Computed values

Compound	Case	Theory	Remark	Quadrupole coupling C_Q of ¹¹⁵In [MHz]
InGaZnO4 in the amorphous state	In atom (bonded to 5 O; 3.05 Å from the defect) at interstitial H (charge +1; as a hydroxyl; nearest metals Ga at 2.5 Å, Zn at 2.5 Å, Zn at 2.7 Å, Ga at 2.8 Å and Ga at 3.0 Å)	LAK on r2SCAN geometries	such values missed their lab check, which had only other elements; a learned potential made the glass; includes a lasting rearrangement of the glass	118